Calculated properties

Q: What does r²SCAN give for cubic ordered Mg0.5Hg0.5 in Pm-3m, No. 221?
A: The magnetization M is 0.00 μ_B/atom.